Calculated properties

1. CoMnAsBr in P3m1, No. 156, P = 4 GPa: MACE-MPA-0 (machine-learned potential) V/N 17.9 Å3/atom